Simulation summary

CH2C(O)CHC(CH)O/Rh(211) by rev-vdW-DF2 → nearest surface Rh distance from adsorbate C 2.03 Å, nearest surface Rh distance from adsorbate O 2.05 Å, maximum C-C bond length within the adsorbate 1.47 Å, d_max(C-O) within the adsorbate 1.32 Å